According to r2SCAN, Sc$_2$AsTe in P6$_3$/mmc, #194 has a magnetic moment of 0.00 μ_B/atom.

According to HSE06, TlSn$_2$Br$_5$ in Pna2$_1$, #33 has a density of states effective mass of holes calculated with the HSE06 hybrid functional of 1.82 m_e, a hole Fermi surface complexity factor (HSE06) of 1.1, a hole mass m$_h$ along the lowest-mass direction with the HSE06 hybrid functional of 0.94 m_e, a m$_h$* in the heaviest direction (HSE06) of 3.19 m_e, a smallest HSE06 direct gap between the top two valence bands near the band edge of 0.13 eV and an assured hole Fermi surface complexity factor (HSE06) of 1.1.

According to r2SCAN+rVV10, SrBeI$_4$ in I4$_1$/amd, #141 has a cell volume per atom of 39.1 Å³/atom.

At the HSE06 with spin-orbit coupling, on the junction's k-mesh level, InAlAs2 in R3m (donors: 5, acceptors: 5, bias: 0.3) shows a computed bandgap of the junction crystal including SOC of 1.21 eV.